DFT results

Within r²SCAN, a neutral iridium vacancy (VIr) (site 3 of 5) in ScHf3Ir12 intermetallic in P4/mmm, tetragonal (32-atom host supercell, chemical potentials taken from the elemental phases) is found to have an E_form of 2.78 eV. A neutral titanium vacancy (VTi) in TiNbMo2 intermetallic in Fm-3m, cubic (32-atom host supercell, chemical potentials taken from the elemental phases) was studied in r²SCAN, where its E_form equals 3.56 eV. Within PBEsol, a neutral aluminum vacancy (VAl) (site 4 of 4) in Al6As5Sb in R3, rhombohedral (48-atom host supercell, chemical potentials taken from the elemental phases) is found to have an E_form of 3.95 eV. Neutral manganese on the germanium site (MnGe) (site 1 of 3) in lanthanum copper manganese germanide La2Cu3MnGe4 in P-4m2, tetragonal (30-atom host supercell, chemical potentials taken from the elemental phases) was studied in r²SCAN, where its E_form equals 0.68 eV. Neutral titanium on the phosphorus site (TiP) in titanium phosphide Ti5P3 in P6_3/mcm, hexagonal (P-rich case, periodic cell with 32 atoms) was studied in r²SCAN, where its E_form equals 5.71 eV. A neutral Mn-on-Rh antisite in MnRh2TeO8 in P2/m (24-atom cell, from the pure elements) was studied in PBEsol (remark: doubtful), where its E_form equals -2.56 eV. Within LDA, a neutral Zr vacancy in ZrCu2Zn in Fm-3m (32-atom cell, from the pure elements) (remark: doubtful: it includes the strain energy of another functional's geometry) is found to have an E_form of 2.55 eV. Within r²SCAN, neutral indium on the gold site (InAu) (3-fold site) in Ca3Au4Zn2In2 intermetallic in P-3m1, trigonal (33-atom host supercell, chemical potentials taken from the elemental phases) is found to have an E_form of 0.61 eV. A neutral phosphorus vacancy (VP) (site 1 of 3) in In4P3Sb in P1, triclinic (32-atom host supercell, chemical potentials taken from the elemental phases) was studied in r²SCAN+rVV10 (remark: doubtful: it includes the strain energy of another functional's geometry), where its E_form equals 2.81 eV. Within r²SCAN, neutral tungsten on the nickel site (WNi) in WMoRuNi intermetallic in Pmmm, orthorhombic (32-atom host supercell, chemical potentials taken from the elemental phases) is found to have an E_form of 1.75 eV. A neutral Cl interstitial in K3YCl6 in R-3 (30-atom cell, from the pure elements) was studied in LDA (remark: doubtful: it includes the strain energy of another functional's geometry), where its E_form equals 0.37 eV. Within r²SCAN, neutral selenium on the tellurium site (SeTe) (site 3 of 3) in Sr6SeTe5 in C2/m, monoclinic (36-atom host supercell, chemical potentials taken from the elemental phases) is found to have an E_form of -0.55 eV. Within r²SCAN, neutral silicon on the tantalum site (Si_Ta) (5-fold site) in Ta2VC2Si in I4mm, tetragonal (30-atom host supercell, chemical potentials taken from the elemental phases) is found to have an E_form of 3.68 eV. Within PBEsol, neutral ruthenium on the aluminum site (RuAl) (11-fold site) in TiRuAl5 intermetallic in P4/mmm, tetragonal (28-atom host supercell, chemical potentials taken from the elemental phases) is found to have an E_form of 0.75 eV. A neutral Na vacancy (site 1 of 2) in Na2PbCdCl6 in R3 (30-atom cell, from the pure elements) was studied in PET-OMat-S (machine-learned potential), where its E_form equals 3.92 eV. Within PET-OMat-S (machine-learned potential), a neutral niobium vacancy (Vac_Nb) in tantalum niobium vanadium nitride Ta2NbVN4 in Pmm2, orthorhombic (32-atom host supercell, chemical potentials taken from the elemental phases) is found to have an E_form of 2.98 eV.